Calculated properties

BaAu3Ga2 in P6/mmm by WC (remark: doubtful) → density of electronic states g(E) within roughly 0.4 eV on either side of the Fermi level 0.511 states/eV per atom
CaPtGe in P2_1/c, (001) face, 13.9 Å thick layer by optB86b-vdW (remark: doubtful: it includes the strain energy of another functional's geometry) → surface energy σ 1.45 J m⁻²
Lu2Cu2In in P4/mbm, (100) surface, 7.2 Å film by BEEF-vdW (remark: doubtful) → density of electronic states g(E) within roughly 0.2 eV on either side of the Fermi level 0.824 states/eV per atom
AuAgCu2 in Pmmm, (110) face, 8.8 Å thick layer by r²SCAN → surface energy σ 1.15 J m⁻²
Ba4Ag3Cu in Pmm2, neutral C interstitial, 32 atoms per supercell, pure elements as reference by PET-OMAD-S (machine-learned potential) → defect formation enthalpy ΔHf 1.93 eV
InCdTiCl6 in P312 by PET-OMat-S (machine-learned potential) → formation energy from the elements -1.44 eV/atom
SnSe3 in P2_1/m, (100) face, 16.8 Å thick layer by GGA-PBEsol → electron affinity (EA) 4.45 eV
ilmenite-type magnesium titanate, substitutional Ba on the Mg site, 1 out of 14 by r2SCAN+SOC → ΔE_sub 2.10 eV
MgAuP in P3m1, (11-20) surface, 4.1 Å film by HSE (remark: doubtful: this k-mesh is coarse for a metal) → VBM depth below vacuum 5.50 eV
Zr4FeGa in P4/mcc by GGA-PBEsol (remark: without LO-TO splitting) → highest-frequency Γ mode without LO–TO splitting 240 cm^-1
Al8C3N4 in R-3m, substitutional Cu on the Al site (next to 1 C and 3 N), 1 out of 24 by r2SCAN+rVV10 → density of electronic states g(E) within roughly 0.4 eV on either side of the Fermi level 0.163 states/eV per atom, degree of spin polarisation around EF -23.61 %, cell spin magnetic moment 1.505 Bohr magnetons, max. atomic spin moment ms 0.470 Bohr magnetons
LuYO4 in Cm, (010) face, 3.6 Å thick layer by r²SCAN → surface energy σ 1.38 J m⁻²
monoclinic Lu2O3 in C2/m, (100) surface, 11.2 Å film by HISS → electron affinity (EA) 1.43 eV; vs experiment: Lu2O3 (Ia-3): electron affinity 2 eV
MgP2 in Pna2_1, neutral vacancy on the Mg sublattice, 48-atom host supercell, Mg-rich regime by MACE-MPA-0 (machine-learned potential) → defect formation enthalpy ΔHf 1.84 eV
MgTi2C in P6_3/mmc, neutral vacancy on the Ti sublattice, supercell size: 32 atoms by r²SCAN → average displacement of first-nearest-neighbor atoms away from the defect site 0.087 Å, largest displacement of a host atom 0.117 Å
HfTaTi2Se8 in Cm by r2SCAN+D3(BJ) → density of electronic states g(E) within roughly 0.4 eV on either side of the Fermi level 0.376 states/eV per atom
K3NaFe2O8 in P-3m1, substitutional Os on the Fe site, 1 out of 4 by r²SCAN → a-axis length 5.817 Å, c lattice constant 7.534 Å, average distance from the dopant site to its 4 nearest neighbors 1.781 Å, volume change per atom 2.313 %
CsTlCu2Ti2Se6 in Pm by BEEF-vdW → 50th-percentile optical transition energy 2.405 eV
Zr3WN6 in Cmc21 by r²SCAN → calculated largest spacing between adjacent energy levels near the Fermi level 1.978 eV, calculated ε(lowest unoccupied) − ε(highest occupied) 1.978 eV
CaSn2O3 in Pnma by HSE06+D3 → a-axis length 5.735 Å, b-axis lattice constant 14.05 Å, c lattice constant 5.426 Å, calculated density 4.945 g/cm3, mean nearest-neighbour distance 2.112 Å, mean layer spacing 7.026 Å
PdSn4 in P4/nbm, (101) face, 8.5 Å thick layer by r²SCAN → density of electronic states g(E) within roughly 0.2 eV on either side of the Fermi level 0.335 states/eV per atom
TaMnIr2 in P4/mmm, Nb substituting for Ta, 1 in 8 by MACE-MPA-0 (machine-learned potential) → ΔE_sub 0.35 eV
A15 Nb3Sn in Pm-3n, Zn substituting for Sn, 1 in 8 by GGA-PBEsol → ΔE_sub 1.21 eV
NaIO3 in Pnma by r2SCAN+rVV10 → formation energy from the elements -1.09 eV/atom; vs experiment: formation enthalpy -117.28 kcal/mol, or -1.0172 eV/atom (298 K)
NbW3S3Se5 in P3m1, substitutional P on the S site (site 1 of 3), 1 out of 9 by GFN1-xTB (tight binding) → density of electronic states g(E) within roughly 0.4 eV on either side of the Fermi level 0.419 states/eV per atom
Ti2NbMo3 in Amm2, (010) face, 8.7 Å thick layer by GGA-PBEsol → E_vac − EF 4.43 eV
HfTiAsP in P-3m1, substitutional Pb on the As site, 1 out of 8 by HSE → ΔE_sub 2.61 eV
Y2NiAl4Si2 in I4/mmm by DFT-LDA (remark: doubtful: it includes the strain energy of another functional's geometry) → formation energy from the elements -0.66 eV/atom
YIrZn4 in F-43m, neutral vacancy on the Zn sublattice, 24 atoms per supercell, pure elements as reference by GGA-PBEsol → defect formation enthalpy ΔHf 1.55 eV
V8Ni in I4/mmm, (100) face, 4.3 Å thick layer by r²SCAN (remark: doubtful: the cells may be in different spin or electronic states, so their differences needn't come from the stated change) → E_vac − EF 3.73 eV
TaNi4Ga in C2/m, (100) surface, 8.5 Å film by r2SCAN+rVV10 → surface energy σ 2.27 J m⁻²
V3C in Pmmn by HSE → density of electronic states g(E) within roughly 0.4 eV on either side of the Fermi level 0.405 states/eV per atom